DFT results

Compound & Case & Functional & Remark & ΔE (main interface site → interstitial site in Si interior) [eV] & E(interstitial at interface) − E(main interface site) [eV] & Relative energy of the impurity substituting for Si at the interface, referenced to the main interface site [eV] & E(interstitial in Er$_{3}$Si$_{5}$ bulk) − E(main interface site) [eV] & E(Si site, bulk Er$_{3}$Si$_{5}$) − E(main interface site) [eV] \\
\hline
Er$_{3}$Si$_{5}$(0001)/Si(111), Cl interstitial at the interface & 1.3×10¹⁴ cm⁻² & r2SCAN meta-GGA & another sort of site lies lower; a lone dopant may differ; an idealized interface; this method failed its lab check & 3.13 & 0.00 & 0.06 & 0.73 & -0.06 \\